Calculated properties

reaction Ti(N(CH3)2)2(Cp)* → Ti(N(CH3)2)2* + (Cp)* on Si-terminated TiSi(210) (axes b < c < a) | harmonic transition-state theory on rev-vdW-DF2 (remark: this method missed its lab check on barriers; the saddle has no imaginary mode on a rigid slab; the surface itself rearranges; DFT didn't follow the whole path) | log10 of the forward rate coefficient in s⁻¹ at 200 °C: 5.8 | log10 of the forward rate coefficient in s⁻¹ at 300 °C: 7.3 | log10 of the forward rate coefficient in s⁻¹ at 400 °C: 8.3 | log₁₀(k_−1/s⁻¹), reverse step, per site with θ = 1 for each reacting adsorbate, T = 300 °C: 7.4
monoclinic HfO2(010) between TiN(001) electrodes with 7.5 more O per nm², O atom (bonded to 2 Ti at 2.05 to 2.14 Å and 2 Hf at 2.17 to 2.18 Å; 2.1 Å into the monoclinic HfO2(010) from the electrode's outer plane) in a stack | r2SCAN (remark: one small model of the interface) | Bader partial charge q of oxygen (ground state): -1.26 e | electron gain on the core-hole atom in bands within about 1 eV of the Fermi level: 0.00
Sn at the coincidence interface of Cu(111) with Si-terminated 3C-SiC(111), substituting on the most compressed Cu site, one solute atom per 0.72 nm², matched at 13:9 surface cells, rotated by 13.9°, SiC strained by -1.4% and -1.4% | r2SCAN (remark: not checked against measurements; an idealized interface, with no sites tried inside the SiC) | segregation energy relative to a substitutional site in bulk Cu (negative = favorable segregation): 0.01 eV
HI* + O* → OH* + I* step on the Si-terminated (110) facet of Mo3Si | RPBE//rev-vdW-DF2 (remark: not checked against measurements) | ΔE_rxn (species adsorbed separately): -1.23 eV
wurtzite-structure GaN with 20.8% of its cation sites occupied by B, no applied stress, one SQS realization with cell contents Ga38B10N48 | HSE06 on r²SCAN+rVV10 geometries (remark: this method missed its lab check) | theoretical energy band gap (counting any defect levels): 3.49 eV
single Cl-for-O substitution in an amorphous InGaZnO4 model obtained by cooling at 270 K ps⁻¹, oxygen position formerly bound to zinc at 1.89, 1.95 and 2.10 Å and indium at 2.17 Å, Fermi level at the bottom of the conduction band, relative to half a molecule each of Cl2 and O2 | r2SCAN (remark: a learned potential made the glass; not checked against measurements; one site in one model; includes a lasting rearrangement of the glass) | formation energy in charge state +1: 0.66 eV | formation energy in charge state -1: 1.84 eV
gaseous GeMe2(OMe)2, name: dimethoxydimethylgermane | ωB97M-V//ωB97X-D3(BJ) (remark: not checked against measurements) | vertical IE: 9.82 eV | ionization energy (adiabatic): 9.01 eV
monoclinic ScAl7N8 [#8], point defect C_N, at the 4b lattice site of an ordered alloy, surrounded by 3 aluminum and 1 scandium atoms averaging 1.91 Å from the site | DD-RSH-CAM (remark: a further charge may be stable; the carriers may be the host's own; a charge may not be stable; this method missed its lab check) | highest thermodynamically stable charge state: 5 e
bare TiN(100), surface Ti atom (bonded to 5 N, and to Cl of the adsorbate; 0.1 Å below the adsorbate-free surface's top heavy atom; one of 3 alike) beside reacted SiHCl3 (split into Cl2HSi (on Ti) and Cl (on Ti)), coverage 0.86 per nm² | RPBE ΔSCF on r²SCAN+rVV10 geometries (remark: its lab check passed, but had no case like this; its calibration, in a metal, may not carry over; other products may be lower) | Ti 2p3/2 binding energy (referenced to the Fermi level, calibrated to one measured line): 454.95 eV
pair of neutral Ge and Zr atoms in vacuum, lowest-energy electronic solution found, vs. two non-interacting atoms | scalar-relativistic MP2 (remark: not checked against measurements; less sure, as one determinant describes the pair poorly) | interaction potential at an internuclear distance of 1.4 Å: 26.27 eV
Σ51 (772)[1-10] symmetric tilt grain boundary in bcc Mo | PBEsol + Landauer transport (remark: the same calculation in r2SCAN missed its lab check) | resistance–area product (RA): 0.846 fΩ m² | mean probability of electron backscattering at the interface: 50.8 % | G/A (Landauer): 0.6002 ×10¹⁵ S/m²
gas-phase dissociative electron attachment e⁻ + PO(OMe) → PO⁻ + OCH3 | ωB97M-V//ωB97X-D3(BJ) (remark: not checked against measurements) | thermochemical threshold at 0 K: 3.27 eV
transition state 2 of the aqueous-phase SiF3-GeH3 + HF reaction (Si–Ge scission, cluster model of SiGe), 3 further explicit waters, etchant at 1 mol/L, associative path; at this point: Si-Ge breaks | ωB97M-V/SMD//B3LYP-D4 | Si-Ge Wiberg bond order (bond to the leaving group): 0.17 | intrinsic atomic orbital partial charge on the central silicon atom: 2.13 e | IAO partial charge of the leaving germanium atom: -0.35 e
wurtzite-structure GaN with 33.3% of its cation sites occupied by Sc, (0001) epitaxial film, biaxial strain of -1%, alloy modelled by one Ga32Sc16N48 SQS, spatially uniform P reversal passing through hexagonal BN-like layers | HSE06 on r²SCAN+rVV10 geometries (remark: not checked against measurements) | transition-state energy for polarization switching, relative to the initial polar state: 387.6 meV per formula unit
amorphous In2O3 (a-In2O3), O atom (bonded to 3 In; 3.48 Å from the defect) at an O vacancy holding one H (charge +1; as H on metal; the missing O was bonded to 3 In; nearest metals In at 2.1 Å, In at 2.3 Å, In at 3.1 Å, In at 3.7 Å and In at 3.9 Å) | HSE06 on r²SCAN geometries (remark: such values missed their lab check; a learned potential made the glass; includes a lasting rearrangement of the glass) | C_Q(¹⁷O): -5.21 MHz
aqueous conversion of [Fe(NH2OH)2(H2O)4]³⁺ (octahedral, sextet, ligand bound by 2 O on N, protonated at amine N ×2) to [Fe(NH2OH)2(H2O)5]³⁺ (capped octahedral, sextet, ligand bound by 2 O on N, protonated at amine N ×2), balanced by liquid water; ligand, in any protonation state: hydroxylamine | r²SCAN-D4/SMD//B3LYP-D4 with no outer waters (remark: not checked against measurements) | Gibbs energy change under standard-state conditions at 25 °C: 31.0 kJ/mol